Calculated properties

We ran r²SCAN+rVV10 on the reaction O-H* + Ru(tmm)(CO)3 → O-Ru(CO)3(tmm·H)* (Ru(tmm)(CO)3 = tricarbonyl(trimethylenemethane)ruthenium) at a full inhibitor layer of benzotriazole (bound by benzotriazole + OH* → C6H4N3* + H2O; 2.1 per nm²) on non-crystalline SiO₂ with 4.1 surface OH groups per square nanometer (slab cell with a surface area of 1.45 nm²) (remark: one patch of a glass that a learned potential made; the slab has a lower form) and found that its Bader charge on the reacting O atom in the transition state is -1.50 e, its Bader charge on the reacting H atom in the transition state is 0.27 e, its Bader charge on the reacting Ru atom in the transition state is 0.98 e and its Bader charge on the reacting C atom in the transition state is -0.19 e.
When the reaction SiMe2(nBu)(NMe2) → SiMe2(nBu)* + NMe2* (SiMe2(nBu)(NMe2) = butyl(dimethylamino)dimethylsilane) on non-crystalline Al₂O₃ with 7.2 surface OH groups per square nanometer (slab cell with a surface area of 2.22 nm²) is calculated with r²SCAN+rVV10 (remark: one patch of a glass that a learned potential made; the slab has a lower form), the Bader charge on the reacting O atom in the transition state is -1.56 e, the Bader charge on the reacting Al atom in the transition state is 2.58 e, the Bader charge on the reacting Si atom in the transition state is 2.94 e and the Bader charge on the reacting N atom in the transition state is -1.39 e.
We ran r²SCAN+rVV10 on the reaction O-[C3H7Cl2Si]* + Hf(NMe2)4 → O-Hf(NMe2)3* + [C3H7Cl2Si]NMe2* (Hf(NMe2)4 = tetrakis(dimethylamido)hafnium) at a full inhibitor layer of trichloro(propyl)silane (bound by Si(nPr)Cl3 + H* → SiC3H7Cl2* + HCl; 2.5 per nm²) on non-crystalline HfO₂ with 6.7 surface OH groups per square nanometer (slab cell with a surface area of 1.19 nm²) (remark: one patch of a glass that a learned potential made) and found that its Bader charge on the reacting O atom in the transition state is -1.34 e, its Bader charge on the reacting Si atom in the transition state is 2.91 e, its Bader charge on the reacting Hf atom in the transition state is 2.49 e and its Bader charge on the reacting N atom in the transition state is -1.48 e.
We ran r²SCAN+rVV10 on the reaction N-H* + benzaldehyde → N-(benzaldehyde·H)* on a-Si₃N₄ surface bearing 4.3 NH₂ groups and 4.3 NH groups per nm² (slab cell with a surface area of 1.16 nm²) (remark: one patch of a glass that a learned potential made; the slab has a lower form) and found that its Bader charge on the reacting O atom in the transition state is -1.21 e and its Bader charge on the reacting C atom in the transition state is 0.90 e.